Calculated properties

- 2H-WS2 (P63/mmc): r2SCAN meta-GGA (remark: doubtful: it includes the strain energy of another functional's geometry) E − E(R3m) -1.36 meV per atom
- Li₈MnZnSi₃ (lithium manganese zinc silicide) (R3c, #161): DFT (PBE) formation energy from the elements -0.2 eV per atom